[ωB97X-D3(BJ)] protonolysis reaction WCl5(g) + HI(g) → WCl4I(g) + HCl(g): change in entropy from reactants to products at 298 K and 1 bar = 3.4 J/(mol K), ΔZPE of reaction = 2.2 kJ mol⁻¹
[ωB97X-D3(BJ)] gas-phase protolysis Ru(EtCp)2 + HI → Ru(EtCp)I + EtCpH, EtCpH: 1-ethylcyclopentadiene: change in entropy from reactants to products at 298 K and 1 bar = 76.9 J/(mol K), ΔZPE of reaction = 8.4 kJ mol⁻¹
[ωB97X-D3(BJ)] the gas-phase addition MoO2Cl2 + N2H4 → MoO(NH2NH)(OH)Cl2: change in entropy from reactants to products at 298 K and 1 bar = -177.4 J/(mol K), ΔZPE of reaction = 7.5 kJ mol⁻¹
[ωB97X-D3(BJ)] gas-phase abstraction Ru(Me-amd)2(CO)2 + H → Ru(CH3NC(CH3)NCH2)(Me-amd)(CO)2 + H2, Me-amd: N,N'-dimethylacetamidinate: change in entropy from reactants to products at 298 K and 1 bar = 3.4 J/(mol K), ΔZPE of reaction = -8.1 kJ mol⁻¹
[ωB97X-D3(BJ)] the gas-phase oxidative addition RhCl(PF3) + SiH4 → RhH(SiH3)Cl(PF3): change in entropy from reactants to products at 298 K and 1 bar = -145.4 J/(mol K), ΔZPE of reaction = 8.3 kJ mol⁻¹
[ωB97X-D3(BJ)] gas-phase reaction Zr(N(CH3)2)4 + cyclo[CH2SiH2CH2SiH2] → Zr(CH2SiH2CH2SiH2N(CH3)2)(N(CH3)2)3, second reactant: a molecular model of a carbosilane ring of two Si; surface modeled: a low-k organosilicate (remark: the new group bends back onto the metal, which a surface may not allow): change in entropy from reactants to products at 298 K and 1 bar = -213.4 J/(mol K), ΔZPE of reaction = 12.8 kJ mol⁻¹
[ωB97X-D3(BJ)] the gas-phase abstraction Ru(dmbd)(CO)3 + NH2 → Ru(CH3C(CH2)C(CH2)CH2)(CO)3 + NH3, dmbd: 2,3-dimethylbutadiene: change in entropy from reactants to products at 298 K and 1 bar = 4.7 J/(mol K), ΔZPE of reaction = 3.7 kJ mol⁻¹
[ωB97X-D3(BJ)] gas-phase oxidative addition Pt(CH3)2(cod) + H2O → PtH(CH3)2(cod)(OH), cod: 1,5-cyclooctadiene (remark: the path may end in a higher isomer of the product): change in entropy from reactants to products at 298 K and 1 bar = -147.6 J/(mol K), ΔZPE of reaction = 9.3 kJ mol⁻¹
[ωB97X-D3(BJ)] the gas-phase addition RuO4 + SiH2Cl2 → RuO3(SiH2ClO)Cl (remark: a species has a lower, rearranged form): change in entropy from reactants to products at 298 K and 1 bar = -138.4 J/(mol K), ΔZPE of reaction = 1.9 kJ mol⁻¹
[ωB97X-D3(BJ)] the gas-phase abstraction Ru(CH2CHCHCH2)(PhEt) + OH → Ru(cyclo[C(CHCH3)CHCHCHCHCH])(CH2CHCHCH2) + H2O, PhEt: ethylbenzene: change in entropy from reactants to products at 298 K and 1 bar = 11.3 J/(mol K), ΔZPE of reaction = -3.5 kJ mol⁻¹
[ωB97X-D3(BJ)] gas-phase conversion of ScCl3 to Sc(SiH3)Cl2 via silylation by Si2H6 with release of SiH3Cl: change in entropy from reactants to products at 298 K and 1 bar = 22.4 J/(mol K), ΔZPE of reaction = -1.2 kJ mol⁻¹
[ωB97X-D3(BJ)] the gas-phase protolysis Ru(C2H5)Cp(CO)2 + HCl → Ru(C2H5)Cl(CO)2 + CpH: change in entropy from reactants to products at 298 K and 1 bar = 43.4 J/(mol K), ΔZPE of reaction = 5.3 kJ mol⁻¹
[ωB97X-D3(BJ)] the gas-phase silylation MoCl5 + SiHCl3 → Mo(SiCl3)Cl4 + HCl: change in entropy from reactants to products at 298 K and 1 bar = -27.1 J/(mol K), ΔZPE of reaction = -5.7 kJ mol⁻¹
[ωB97X-D3(BJ)] gas-phase reaction Hf(N(CH3)2)3Cp + SiH3NHSiH3 → Hf(N(SiH3)2)(N(CH3)2)3 + CpH, second reactant: a molecular model of an imide bridge; surface modeled: silicon nitride: change in entropy from reactants to products at 298 K and 1 bar = 3.0 J/(mol K), ΔZPE of reaction = -2.3 kJ mol⁻¹
[ωB97X-D3(BJ)] vapor-phase conversion of SnCl2 and Zn(C2H5)2 into Sn(C2H5)Cl and Zn(C2H5)Cl by exchange of ligands: change in entropy from reactants to products at 298 K and 1 bar = 4.3 J/(mol K), ΔZPE of reaction = 1.4 kJ mol⁻¹
[ωB97X-D3(BJ)] gas-phase silylation Ni(acac)2 + SiH4 → Ni(SiH3)(acac) + Hacac, Hacac: acetylacetone (enol), acac: acetylacetonate (remark: a ground state's spin is unsure): change in entropy from reactants to products at 298 K and 1 bar = 52.3 J/(mol K), ΔZPE of reaction = 7.7 kJ mol⁻¹